Simulation summary

A substitutional Pd dopant (Pd_W) (12-fold site) in A15 W (1 in 32) was studied in PBEsol+DMFT, where its maximum long-time d-shell magnetic moment in the paramagnetic phase equals 0.024 Bohr magnetons and its largest unscreened (instantaneous) d-shell local moment equals 0.888 Bohr magnetons.
Within PBEsol+DMFT, a neutral Ni vacancy in WPt6Ni (P4/mmm) (32-atom cell) is found to have a maximum long-time d-shell magnetic moment in the paramagnetic phase of 0.712 Bohr magnetons and a largest unscreened (instantaneous) d-shell local moment of 1.042 Bohr magnetons.
A neutral vacancy on the Cr sublattice (V_Cr) in BiCrF6 (bismuth chromium fluoride) (R-3) (32-atom cell) was studied in PBEsol+DMFT, where its maximum long-time d-shell magnetic moment in the paramagnetic phase equals 2.921 Bohr magnetons and its largest unscreened (instantaneous) d-shell local moment equals 3.046 Bohr magnetons.
A neutral vanadium-on-Al antisite in intermetallic V2CoAl (I4/mmm) (32-atom cell) was studied in PBEsol+DMFT, where its maximum long-time d-shell magnetic moment in the paramagnetic phase equals 0.317 Bohr magnetons and its largest unscreened (instantaneous) d-shell local moment equals 1.906 Bohr magnetons.
FeCoNi (Pnma) was studied in PBEsol+DMFT, where its maximum long-time d-shell magnetic moment in the paramagnetic phase equals 1.824 Bohr magnetons and its largest unscreened (instantaneous) d-shell local moment equals 2.389 Bohr magnetons.
The (001) surface plane of intermetallic Co2PtNi2 (C2/m) (4.0 Å film) was studied in PBEsol+DMFT, where its maximum long-time d-shell magnetic moment in the paramagnetic phase equals 1.866 Bohr magnetons and its largest unscreened (instantaneous) d-shell local moment equals 1.974 Bohr magnetons.
intermetallic FeCu2Al4 (R-3m) was studied in PBEsol+DMFT, where its maximum long-time d-shell magnetic moment in the paramagnetic phase equals 0.398 Bohr magnetons, its largest unscreened (instantaneous) d-shell local moment equals 1.660 Bohr magnetons and its quasiparticle mass enhancement 1/Z equals 1.361.
Within PBEsol+DMFT, As on the Fe site (As_Fe) in tetrataenite (NiFe) (1 in 16) is found to have a maximum long-time d-shell magnetic moment in the paramagnetic phase of 2.281 Bohr magnetons and a largest unscreened (instantaneous) d-shell local moment of 2.610 Bohr magnetons.
Within PBEsol+DMFT, a (001)-oriented film of intermetallic NiPt (about 8 Å thick, with Co for the outermost Ni) is found to have a maximum long-time d-shell magnetic moment in the paramagnetic phase of 1.781 Bohr magnetons and a largest unscreened (instantaneous) d-shell local moment of 1.975 Bohr magnetons.
In on the Mn site (In_Mn) (8-fold site) in La3Mn2Sb3O14 (R-3m) (1 in 4) was studied in PBEsol+DMFT, where its maximum long-time d-shell magnetic moment in the paramagnetic phase equals 4.847 Bohr magnetons and its largest unscreened (instantaneous) d-shell local moment equals 4.863 Bohr magnetons.
The (110) surface plane of intermetallic Mg2ScPd (F-43m) (4.7 Å film) was studied in PBEsol+DMFT, where its maximum long-time d-shell magnetic moment in the paramagnetic phase equals 0.000 Bohr magnetons, its largest unscreened (instantaneous) d-shell local moment equals 0.610 Bohr magnetons and its quasiparticle mass enhancement 1/Z equals 1.001.
Within PBEsol+DMFT, Fe2SN3 (Pm) is found to have a maximum long-time d-shell magnetic moment in the paramagnetic phase of 0.698 Bohr magnetons, a largest unscreened (instantaneous) d-shell local moment of 1.687 Bohr magnetons and a quasiparticle mass enhancement 1/Z of 2.111.
Ba2CuO2F2 (I4/mmm) was studied in PBEsol+DMFT, where its maximum long-time d-shell magnetic moment in the paramagnetic phase equals 0.780 Bohr magnetons and its largest unscreened (instantaneous) d-shell local moment equals 0.910 Bohr magnetons.
Sc6MnAs2 (P-62m) was studied in PBEsol+DMFT, where its maximum long-time d-shell magnetic moment in the paramagnetic phase equals 0.190 Bohr magnetons, its largest unscreened (instantaneous) d-shell local moment equals 2.090 Bohr magnetons and its quasiparticle mass enhancement 1/Z equals 1.037.
The (001) surface plane of Ca3CrN3 (calcium chromium nitride) (Cmcm) (12.5 Å film) was studied in PBEsol+DMFT, where its maximum long-time d-shell magnetic moment in the paramagnetic phase equals 1.642 Bohr magnetons and its largest unscreened (instantaneous) d-shell local moment equals 2.241 Bohr magnetons.
Cr on the Ti site (Cr_Ti) (site 1 of 2) in HfTi2NbN4 (hafnium titanium niobium nitride) (P4mm) (1 in 8) was studied in PBEsol+DMFT, where its maximum long-time d-shell magnetic moment in the paramagnetic phase equals 1.636 Bohr magnetons and its largest unscreened (instantaneous) d-shell local moment equals 2.328 Bohr magnetons.